DFT results

Within r2SCAN with HSE06 band edges, boron incorporated on the carbon sublattice in 8H-SiC (site 2b at 1/3 2/3 0.22) is found to have a (+/0) level relative to the valence band maximum of 0.38 eV, a donor ionization energy (+/0) of 2.28 eV, an acceptor ionization energy (0/-) of 0.90 eV and a (0/-) level's depth below the conduction band minimum of 1.76 eV. As measured, SiC (4H, P63mc) has a defect level above the valence band of 647 meV, or 0.647 eV (for B, acceptor, photoluminescence). As measured, SiC (6H, P63mc) has a defect level above the valence band of 0.35 eV (for B, acceptor).
A defect pair of fluorine incorporated on the oxygen sublattice and a vacant germanium site in hexagonal GeO2 was studied in HSE06 (remark: a lower state of F_O–v_Ge(+2) may be missing; F_O–v_Ge(+1) can rearrange into a lower defect; F_O–v_Ge can rearrange into a lower defect), where its (2+/+) level relative to the valence band maximum equals 1.84 eV and its (2+/+) level's depth below the conduction band minimum equals 3.63 eV.
Within r2SCAN with HSE06 band edges, a vacant oxygen site in TeSeO4 (Cc) (site 4a at 0.5 0.25 0.82) is found to have a (2+/+) level relative to the valence band maximum of 1.56 eV, a (2+/+) level's depth below the conduction band minimum of 2.63 eV, a (+/0) level relative to the valence band maximum of 1.72 eV, a donor ionization energy (+/0) of 2.47 eV, an acceptor ionization energy (0/-) of 2.87 eV and a (0/-) level's depth below the conduction band minimum of 1.33 eV.
A vacant magnesium site in MgCdZn2Se4 (I-42m) was studied in DD-RSH-CAM (remark: further charges may be stable), where its (2+/0) level relative to the valence band maximum equals 0.88 eV, its (2+/0) level's depth below the conduction band minimum equals 2.21 eV, its (0/2-) level relative to the valence band maximum equals 1.34 eV and its (0/2-) level's depth below the conduction band minimum equals 1.74 eV.